First-principles data

Ti₅Se₄(110) deposited on monoclinic ZrO₂(111̄); r²SCAN+rVV10 with HSE06 band edges (remark: this method failed a lab check: a barrier's change between two metals on one substrate); Schottky barrier Φn 0.795 eV; Schottky barrier Φp 4.41 eV
TiRe(100) deposited on AlInP₂(100) [zincblende (110)]; r²SCAN+rVV10 with HSE06 band edges (remark: this method failed a lab check: a barrier's change between two metals on one substrate); Schottky barrier Φn 1.13 eV; Schottky barrier Φp 1.06 eV
TiSi₂(010) [Cmcm] deposited on AlGaAs₂(001) [zincblende (100)]; r²SCAN+rVV10 with HSE06 band edges (remark: this method failed a lab check: a barrier's change between two metals on one substrate); Schottky barrier Φn 0.930 eV; Schottky barrier Φp 0.819 eV
TiAl(110) deposited on Nd₂O₂Te(102); r²SCAN+rVV10 with HSE06 band edges (remark: this method failed a lab check: a barrier's change between two metals on one substrate; 4f levels left out); Schottky barrier Φn 0.715 eV; Schottky barrier Φp 1.46 eV
YCu₅(101̄0) deposited on Sr₄P₂O(101); r²SCAN+rVV10 with HSE06 band edges (remark: this method failed a lab check: a barrier's change between two metals on one substrate); Schottky barrier Φn 0.650 eV; Schottky barrier Φp 1.26 eV
monolayer MoTe2 on Au(100); r²SCAN+rVV10 with HSE06 band edges (remark: this method failed a lab check: a barrier's change between two contacts, against spectra); Schottky barrier Φn 0.676 eV; Schottky barrier Φp 0.700 eV
Al(100) deposited on cubic SrZrO₃(100), fit 3; r²SCAN+rVV10 with HSE06 band edges (remark: this method failed a lab check: a barrier's change between two metals on one substrate); Schottky barrier Φn 0.177 eV; Schottky barrier Φp 4.67 eV
Im-3m Na(110) on Fm-3m RbI(100), fit 3; r²SCAN+rVV10 with HSE06 band edges (remark: this method failed a lab check: a barrier's change between two metals on one substrate); Schottky barrier Φn 0.764 eV; Schottky barrier Φp 3.84 eV
P-3m1 TiSe2(0001) on Pnnm FeAs2(001); r²SCAN+rVV10 with HSE06 band edges (remark: this method failed a lab check: a barrier's change between two metals on one substrate); Schottky barrier Φn 0.650 eV; Schottky barrier Φp 0.674 eV
ZrSi deposited on GaAs(001); r²SCAN with HSE06 band edges (remark: this method failed a lab check: a barrier's change between two contacts on one III–V crystal; this method failed a lab check: a barrier's change between two nitrides or other such compounds on Si or Ge); Schottky barrier Φn 0.645 eV; Schottky barrier Φp 0.580 eV
TaS₂(0001) deposited on ScF₃(110), fit 3; r²SCAN+rVV10 with HSE06 band edges (remark: this method failed a lab check: a barrier's change between two metals on one substrate); Schottky barrier Φn 3.30 eV; Schottky barrier Φp 5.49 eV
TaS₂(0001) deposited on GeSe(100); r²SCAN+rVV10 with HSE06 band edges (remark: this method failed a lab check: a barrier's change between two metals on one substrate); Schottky barrier Φn 1.32 eV; Schottky barrier Φp 0.0154 eV
Zn(0001) on ZnO(10−10) (wurtzite structure); r²SCAN+rVV10 with HSE06 band edges; Schottky barrier Φn 0.0291 eV
hexagonal Co(0001) deposited on CuCrO₂(11̄02); r²SCAN+rVV10 with HSE06 band edges (remark: this method failed a lab check: a barrier's change between two metals on one substrate); Schottky barrier Φn 1.77 eV; Schottky barrier Φp 1.49 eV
MoN(101̄0) deposited on NaLuS₂(101̄4); r²SCAN+rVV10 with HSE06 band edges (remark: this method failed a lab check: a barrier's change between two metals on one substrate); Schottky barrier Φn 0.836 eV; Schottky barrier Φp 2.41 eV
TiN(100) deposited on OsAs₂(101); r²SCAN+rVV10 with HSE06 band edges (remark: this method failed a lab check: a barrier's change between two metals on one substrate); Schottky barrier Φn 0.108 eV; Schottky barrier Φp 1.15 eV
NdS(100) deposited on cubic BN(100); r²SCAN+rVV10 with HSE06 band edges (remark: this method failed a lab check: a barrier's change between two metals on one substrate; 4f levels left out); Schottky barrier Φn 2.48 eV; Schottky barrier Φp 3.31 eV
monolayer SnSe on CoSi2(111); r²SCAN+rVV10 with HSE06 band edges (remark: the sheet didn't stay whole; this method failed a lab check: a barrier's change between two contacts, against spectra); Schottky barrier Φn 1.01 eV; Schottky barrier Φp 0.537 eV
Cr₃C₂(001) deposited on cubic ZnS(110); r²SCAN+rVV10 with HSE06 band edges (remark: this method failed a lab check: a barrier's change between two metals on one substrate); Schottky barrier Φn 0.704 eV; Schottky barrier Φp 2.70 eV
monolayer α-In2Se3 (octahedral In down) on Ag(100); r²SCAN+rVV10 with HSE06 band edges (remark: this method failed a lab check: a barrier's change between two contacts, against spectra); Schottky barrier Φn -0.531 eV; Schottky barrier Φp 2.07 eV
Bi₂Ru₂O₇(111) deposited on K₂Se₃(110); r²SCAN+rVV10 with HSE06 band edges (remark: this method failed a lab check: a barrier's change between two metals on one substrate); Schottky barrier Φn 0.216 eV; Schottky barrier Φp 1.27 eV
NiSi deposited on InGaAs₂(110); r²SCAN with HSE06 band edges (remark: this method failed a lab check: a barrier's change between two contacts on one III–V crystal; this method failed a lab check: a barrier's change between two nitrides or other such compounds on Si or Ge); Schottky barrier Φn -0.156 eV; Schottky barrier Φp 0.674 eV
CoSn(101̄0) deposited on ZnGeN₂(120); r²SCAN+rVV10 with HSE06 band edges (remark: this method failed a lab check: a barrier's change between two metals on one substrate); Schottky barrier Φn 1.42 eV; Schottky barrier Φp 1.84 eV
VNi₃(112) deposited on SnS₂(0001); r²SCAN+rVV10 with HSE06 band edges (remark: this method failed a lab check: a barrier's change between two metals on one substrate); Schottky barrier Φn 0.774 eV; Schottky barrier Φp 1.51 eV